Computed values

PBE+D4 gives a neutral fluorine vacancy defect in tetragonal CaF$_{2}$ (space group I4/mmm) (under +1% of biaxial strain in the (001) plane, 24-atom cell, Ca-rich) (remark: doubtful: it includes the strain energy of another functional's geometry) a formation energy E$_{f}$ of 0.8 eV.
rev-vdW-DF2 gives a neutral tellurium antisite on the sulfur site (site 3 of 3) in monoclinic Bi$_{2}$Sb$_{2}$S$_{3}$Te$_{3}$ (space group Cm) (30-atom cell, from the pure elements) a formation energy E$_{f}$ of 0.4 eV.